Computed values

formula & symmetry & system & functional & remark & result & lab value \\
\hline
La2Rh4ZnGa3 & P-4m2 & Ni substituting for Zn, 1 in 4 & r²SCAN & - & lattice constant a 4.312 Å; lattice constant c 10.03 Å; mean distance from the doped site to its 4 nearest neighbours 2.474 Å; change in volume per atom -0.557 % & - \\
CdZn2SSe2 & I-4m2 & (100) surface, 8.0 Å film & HSE06 & - & electron affinity 3.68 eV & - \\
La₂IrRu₂Ni & C2/m & - & N12 & - & volume 17.9 Å³ per atom & - \\
V₄N₂PAs & P-6m2 & (11-20) facet, 4.5 Å slab & PBEsol & - & work function 4.38 eV & - \\
CrNiN₂ & I-42d & (110) facet, 7.6 Å slab & PBEsol & - & density of states within about 0.2 eV of the Fermi level 0.519 states/eV per atom; spin polarisation near the Fermi level 13.55 %; largest spin moment on one atom 0.489 μB & - \\
Al₅Se₈ & F-43m & (001) facet, 15.6 Å slab & PET-OMat-S (machine-learned potential) & - & surface energy 0.04 J/m² & - \\
La₂Ir & - & (10-10) thin film, thickness ≈ 11 Å, Lu substituted for the outermost La & PBEsol & - & density of states within about 0.2 eV of the Fermi level 0.722 states/eV per atom & - \\
Cs₄AuHCl₂ & P2/m & substitutional O impurity at the Cl site (OCl) (site 1 of 2), sublattice concentration 1/8 & HSE06 & - & substitution energy 3.13 eV & - \\
HfTaSe & P4/nmm & 2D sheet, 1-layer slab & HSE06+D3(BJ) & doubtful: it includes the strain energy of another functional's geometry & energy of formation -0.74 eV per atom & - \\
SrAuAg₂ & R3m & (11-20) facet, 9.3 Å slab & HSE12s & - & theoretical band gap 0.00 eV & - \\
NaLuO₂ & R-3m & - & LDA & doubtful: it includes the strain energy of another functional's geometry & energy of formation -3.09 eV per atom & - \\
SnGe₁₄Si & R3m & - & revPBE0 & - & theoretical widest gap near the Fermi level 0.886 eV; theoretical gap between filled and empty levels 0.886 eV & - \\
Cr₃B₂ & P4/mbm & (101) facet, 7.6 Å slab & PBEsol & - & theoretical band gap 0.00 eV & bulk Cr3B2 (phase not stated): band gap = 0 eV (metallic, no gap) \\
VMoF₆ & R-3 & neutral Mo vacancy (Vac_Mo), 32-atom supercell, elemental reference states & r²SCAN+rVV10 & - & defect formation energy 3.09 eV & - \\
KCl2 & C2/m & (001) surface, 8.8 Å film & r²SCAN & - & electron affinity 4.51 eV & - \\
Ba₃YFe₂O₉ & P-3m1 & neutral Ba vacancy (VBa) (site 1 of 2), 30-atom supercell, elemental reference states & HSE06 & doubtful: it includes the strain energy of another functional's geometry & defect formation energy 9.48 eV & - \\
Al₃Ga₅As₇Sb & Pm & - & r²SCAN & - & mean distance from Al to its 4 nearest neighbours 2.502 Å & - \\
Zr₃W₃Al₂C₄ & P-3m1 & neutral Al on the C site (AlC) (site 1 of 2), 48-atom supercell, elemental reference states & HSE06 & doubtful: it includes the strain energy of another functional's geometry & defect formation energy 5.17 eV & - \\
Ni5GeSi & P4/mmm & Zn substituting for Ge, 1 in 4 & r²SCAN & - & substitution energy 0.82 eV & - \\
barium cobaltate & Cmcm & - & CHGNet 0.3.0 (machine-learned potential) & - & shear modulus (Hill average) 17.21 GPa; Young's modulus (Hill average) 45.17 GPa; Poisson's ratio (Hill average) 0.312; longitudinal speed of sound in a polycrystal 3.482 km/s; transverse speed of sound in a polycrystal 1.819 km/s; elastic Debye temperature 242.5 K & - \\
Ge₄Ga₄Bi₄Se₃S & P3m1 & - & vdW-DF-cx & doubtful: it includes the strain energy of another functional's geometry & energy of mixing from GeGaBiSe and GeGaBiS in the P3m1 structure -0.738 meV/atom & - \\
Ti3FeAl3Si2 & P-62m & V substituting for Ti, 5.56% V & MS0 & - & density of states within about 0.4 eV of the Fermi level 0.662 states/eV per atom & - \\
Cd₂Hg₂ZnSe₃S₂ & Cm & - & r²SCAN & - & energy of formation -0.56 eV per atom & - \\
Pb₅Se₂Te₃ & Immm & (100) facet, 6.7 Å slab & PBEsol & doubtful: the cells may differ in a second way, such as a distortion that only some of them made, so their differences needn't come from the stated change & ionization potential 4.58 eV & - \\
ScHfIr₂ & P4/mmm & (110) facet, 6.6 Å slab & r²SCAN+SOC & doubtful: it includes the strain energy of another functional's geometry & surface energy 2.00 J/m² & - \\
AgAuS & P2₁/m & neutral S vacancy (VS), 36-atom supercell, elemental reference states & LDA & doubtful: it includes the strain energy of another functional's geometry & defect formation energy 2.68 eV & - \\
PdZn₇ & Fm-3m & neutral Pd on the Zn site (PdZn) (next to 2 Pd and 10 Zn), palladium-rich, 32 atoms/cell & MACE-MPA-0 (machine-learned potential) & - & defect formation energy -1.29 eV & - \\
Ga5AlN5P & Cm & - & r²SCAN & - & lattice constant a 12.14 Å; lattice constant b 3.277 Å; lattice constant c 7.803 Å; β of the conventional cell 105.5 ° & - \\
Pt₂B & - & (010) thin film, thickness ≈ 8 Å, Pd substituted for the outermost Pt & r²SCAN & - & work function 4.42 eV & - \\
KAu₃Sn₃ & Pmmn & (100) facet, 9.3 Å slab & HSE12s & - & work function 3.86 eV & - \\
Al₃BP₂As₂ & R3m & neutral As on the P site (AsP) (site 1 of 2), 32-atom supercell, elemental reference states & LDA & doubtful: it includes the strain energy of another functional's geometry & defect formation energy 0.35 eV & - \\
HfSSe & Cm & 2D sheet, 1-layer slab & HSE06+D3 & - & ionization potential 6.40 eV & - \\